Simulation summary

At the r2SCAN-D4//PBE0-D3(BJ) level, the gas-phase reaction W(NEt2)6 + NH3 → W(NH2)(NEt2)5 + HNEt2 (remark: not checked against measurements) shows a ΔH_298K for the reaction of -26.2 kJ/mol. At the HSE level, an interstitial Ni atom (Ni_i) in c-Si (ground-state structure at each charge state q) shows a formation energy change ΔE_form of the defect in charge state 0 for a -1.5% hydrostatic change in cell volume of 43 meV, a formation energy change ΔE_form of the defect in charge state 0 for a +1.5% hydrostatic change in cell volume of -43 meV, a ΔEf at -2% biaxial strain in the (001) plane, lowest-energy defect orientation, q = 0 of 69 meV, a ΔEf at +2% biaxial strain in the (001) plane, lowest-energy defect orientation, q = 0 of -72 meV, a ΔE_form (-1% strain, uniaxial stress ∥ [110], q = 0, most stable orientation) of 12 meV and a ΔE_form (+1% strain, uniaxial stress ∥ [110], q = 0, most stable orientation) of -24 meV. According to LAK + Boltzmann transport with a constant mean free path, orthorhombic BaNi2P4 (relaxed using the r2SCAN functional, a the shortest axis and c the longest) (remark: not checked against measurements) has a three-axis-averaged transverse orbital Δρ/ρ(0) at Bℓ = 100 T nm (ℓ the mean free path) of 1.2 %, a three-axis-averaged transverse orbital Δρ/ρ(0) at Bℓ = 1000 T nm (ℓ the mean free path) of 45 %, a longitudinal orbital magnetoresistance Δρ/ρ at Bℓ = 100 T nm, averaged over three axes of 0.26 % and a longitudinal orbital magnetoresistance Δρ/ρ at Bℓ = 1000 T nm, averaged over three axes of 7.1 %. According to rev-vdW-DF2, the reaction SiH3SiH2SiH2* → SiH2SiH2* + SiH3* on Si-terminated MnP-type RhSi(011) (axes b < a < c) (remark: this method missed its lab check) has a forward barrier Ea,fwd, referenced to the adsorbed reactant of 0.60 eV. According to harmonic transition-state theory on rev-vdW-DF2, the reaction CH3C(N)N* → CH3CN* + N* on Co(0001) (remark: this method missed its lab check on barriers; the program warned about an electronic state) has a decadic logarithm of the forward rate coefficient in s⁻¹ at 200 °C of 5.2, a decadic logarithm of the forward rate coefficient in s⁻¹ at 300 °C of 6.7, a decadic logarithm of the forward rate coefficient in s⁻¹ at 400 °C of 7.7 and a log10 of the reverse rate constant in s⁻¹ at 300 °C, per site at unit coverages of 2.9. According to PBEsol on r2SCAN geometries, the antiphase boundary on (110) in GaSb [F-43m] (under 3% compressive strain along the plane's normal, counting the work against that constant stress) (remark: not checked against measurements) has a fault energy per unit area of 178 mJ/m². According to GGA-PBEsol, rutile TiO2 with 2 Ti replaced by Y and 1 oxygen vacancy in a supercell of 8 formula units (lowest-energy configuration found, (101) film coherently strained to RuO2, space group P1) (remark: not checked against measurements; the rutile cell is partly reconstructed) has a lowest optical phonon frequency ω(Γ) for the 23-atom cell with no LO-TO correction of 85 cm-1 and a highest long-wavelength optical phonon frequency (23-atom cell, no longitudinal-transverse splitting) of 846 cm-1. At the r²SCAN level, an O atom (bonded to 2 Ga and 1 Zn; 3.79 Å from the defect) at interstitial H (charge -1; as H on metal; nearest metals Zn at 1.6 Å, In at 2.0 Å, In at 3.3 Å, Ga at 3.4 Å and In at 3.6 Å) in a-InGaZnO (In:Ga:Zn = 2:2:1) (remark: not checked against measurements; a learned potential made the glass; usually not the lowest form at this charge; includes a lasting rearrangement of the glass; without the cell's charged background, about 0.2 eV higher per unit of positive charge; with the core hole its sign may differ) shows an initial-state O 1s binding energy relative to the average for oxygen in the defect-free film of -0.02 eV and an initial-state O 1s core-level binding energy shift relative to the same atom in the defect-free structure of -0.14 eV. According to RPBE on r2SCAN geometries, an Au dopant on a W site (Au_W) in tetragonal WSi2 [I4/mmm, #139] (remark: not checked against measurements; may not be converged with the cell's size) has a heat of solution of gold (references: bulk Au and bulk W) of 3.69 eV. According to r²SCAN, an interstitial F atom (F_i) in alpha-quartz GeO2 (remark: the guest may have taken a host atom's site) has a r_min(F–Ge), charge state q = +2 of 1.86 Å. At the unimolecular rate theory on r2SCAN-D4//PBE0-D3(BJ) level, gaseous Br2 (10 Pa in 100 Pa N2) (remark: the same calculation in ωB97M-V missed its lab check on main-group rates) shows a common logarithm of the upper bound to the total one-step unimolecular thermal decomposition rate in s⁻¹ at 100 °C of -19.5, a common logarithm of the upper bound to the total one-step unimolecular thermal decomposition rate in s⁻¹ at 200 °C of -14.0, a common logarithm of the upper bound to the total one-step unimolecular thermal decomposition rate in s⁻¹ at 300 °C of -10.4 and a common logarithm of the upper bound to the total one-step unimolecular thermal decomposition rate in s⁻¹ at 400 °C of -7.9. At the DFT-LDA level, wurtzite AlN co-doped with Mg (25% of cation sites) and Ta (12.5% of cation sites) ((0001) film, εxx = εyy = -3%, single SQS cell (Al30Mg12Ta6N48)) (remark: not checked against measurements) shows an ε⊥^S (static, E ⊥ c) of 9.12 and an ε∥(0) for E ∥ c at fixed strain of 10.95. At the transition-state theory on optB88-vdW//r2SCAN+rVV10 level, the reaction Ru(tmm)(CO)3 → Ru(tmm)(CO)2* + CO* (Ru(tmm)(CO)3 = tricarbonyl(trimethylenemethane)ruthenium) at a full inhibitor layer of methanethiol (bound by MeSH → CH3S* + ½ H2; 6.3 per nm²) on bare (0001) face of ruthenium (1.57 nm² surface unit cell, gas-phase pressure of 10 Pa) (remark: not checked against measurements; a spectator ligand has slipped on or left its metal; from a constrained structure, not a true saddle; the inhibitors move aside, over an unknown barrier; the top may be a constrained point on the way into the layer; with estimated vibrations) shows a log10 of the reverse rate constant in s⁻¹ at 250 °C of 2.1. At the r2SCAN+rVV10 on rev-vdW-DF2 geometries level, an ordered monolayer of the alkyne C10H18 (Ge-H* + R-C≡CH → Ge-CH=CHR*, R = octyl) on (2×1) phase of H on Ge(100) with all dimers doubly occupied (one H per dimer atom) (molecular coverage 3.13 nm⁻², 1 per periodic cell) (remark: not checked against measurements) shows a ΔE_rxn per molecule (vs uncoated surface + gas, negative if favourable) of -2.61 eV. According to scalar-relativistic Hartree-Fock, the Xe + Pb system (two neutral atoms in free space) (state: lowest found, energy reference: free atoms) (remark: not checked against measurements; lacks spin-orbit coupling, which matters here) has an interaction energy ΔE_int at 3.25 Å of 0.192 eV. At the ωB97M-V//ωB97X-D3(BJ) level, the gas-phase dissociation MgH(NMe2)⁻ → MgH⁻ + NMe2 (remark: not checked against measurements) shows a ΔE_diss(0 K) of 2.27 eV. According to r2SCAN+rVV10, monoclinic (P21/c) ZrO2 with Zn on 3.12% of the cation sites and compensating vacancies on 1.56% of the O sites (clamped to the polar phase's (111) plane at +2% biaxial strain, in its own lowest orientation, one quasi-random Zr31ZnO63 cell) (remark: not checked against measurements) has an orientationally averaged static dielectric constant, clamped cell of 21.3, a static permittivity normal to the film at fixed strain, with its long axis at about 55° to the film's normal, its twofold axis at about 55° to the film's normal and the normal within its obtuse angle of 22.4, a tr(ε∞)/3 of 4.99, a minimum principal value of the static relative permittivity tensor at fixed strain of 18.5, an intermediate principal value of the clamped static dielectric tensor of 22.2 and a maximum principal static dielectric constant, strain-clamped of 23.2. At the r2SCAN ΔSCF on r2SCAN+rVV10 geometries level, a surface O atom (bonded to 3 Hf, and to Si of the adsorbate; 1.2 Å below the adsorbate-free surface's top heavy atom) beside intact adsorbed Si(OEt)4 on hydroxyl-covered monoclinic HfO2(-111) with OH densities of 2.3 nm⁻² (terminal) and 2.3 nm⁻² (bridging) (surface concentration Γ = 0.76 nm⁻²) (remark: its lab check passed, but had no case like this) shows an O 1s binding energy (referenced to the vacuum level of the adsorbate-free surface, calibrated to one measured line) of 535.46 eV, an O 1s BE shift from the substrate signal of 0.25 eV, an O 1s BE shift from the substrate line (initial-state part only) of -0.09 eV and a final-state component of the O 1s CLS (referenced to the substrate line) of 0.34 eV. At the HSE06 (relaxed in HSE06) level, an O vacancy in amorphous In-Zn oxide (In:Zn = 1:2) (remark: a learned potential made the glass; not checked against measurements; the RPA puts such levels lower in energy; leaves out sites that trap nothing; some of its traps are shallow in r2SCAN, and may ionise in a larger cell) shows a SD of the (+2/0) CTL over sites of 0.36 eV and a standard deviation over sites of the +2/0 transition level, both charges at one site of 0.43 eV. At the ωB97M-V/SMD//B3LYP-D4 level, the first transition state in the aqueous cleavage of the Si-F bond of Si(OSiH3)2(OH)-F (a cluster model of fluorinated SiO2) by water (3 further explicit waters, in pure water, associative path; at this point: Si-O forms) shows a Wiberg bond order (WBO) of the silicon–fluorine bond to the leaving group of 0.55, an intrinsic atomic orbital partial charge on the central silicon atom of 1.95 e, an IAO-derived partial atomic charge on the F being displaced of -0.61 e and a Wiberg index for the partially formed Si-O bond of 0.18. According to RPBE, a 6-atom Sn cluster on bare β-Mo2N(001) (lowest-lying isomer found, unreacted with the support) (remark: the same calculation in r2SCAN+rVV10 missed its lab check) has a per-atom dissociation energy of the supported cluster into isolated adatoms of -0.14 eV, an energy required to detach a single atom from the cluster onto the bare surface as an isolated adatom of -0.49 eV, an energy released per atom on forming the adsorbed cluster from free gas-phase atoms (positive if exothermic) of 3.37 eV, an energy cost of dividing into two surface-bound clusters with 4 and 2 atoms of 0.00 eV and an energy cost of dividing into two surface-bound clusters with 3 and 3 atoms of -0.18 eV. At the r2SCAN-D4/SMD//B3LYP-D4 with no outer waters level, the aqueous conversion of [Co(H3SiO4)(OH)(H2O)4] (octahedral, quartet, ligand bound by 1 O, protonated at O ×3) to [Co(H3SiO4)(OH)(H2O)2] (tetrahedral, quartet, ligand bound by 1 O, protonated at O ×3) (balanced by liquid water; ligand, in any protonation state: silicate) (remark: not checked against measurements) shows a Gibbs energy change under standard-state conditions at 25 °C of 7.5 kJ/mol. According to harmonic transition-state theory on r2SCAN+rVV10//rev-vdW-DF2, the reaction Rh(C2H4)2(acac)* → Rh(C2H4)(acac)* + C2H4* on Rh(211) (acac: acetylacetonate) (remark: the same calculation in rev-vdW-DF2 missed its lab check on barriers; DFT didn't follow the whole path; the slab's lower magnetic state isn't used) has a decadic logarithm of the forward rate coefficient in s⁻¹ at 200 °C of 10.2, a decadic logarithm of the forward rate coefficient in s⁻¹ at 300 °C of 10.8, a decadic logarithm of the forward rate coefficient in s⁻¹ at 400 °C of 11.3, a log10 of the reverse rate constant in s⁻¹ at 300 °C, per site at unit coverages of -4.5 and a log10 of the reaction probability per gas-surface collision at 300 °C of 0.0. At the r2SCAN with semicore states level, a Zn atom (bonded to 4 O at 1.87 to 2.10 Å) in a-In-Zn-O (cation ratio In:Zn = 1:3) (melt-quench model no. 2, without defects) (remark: such values missed their lab check; a learned potential made the glass) shows a QCC C_Q for Zn-67 of -27.0 MHz.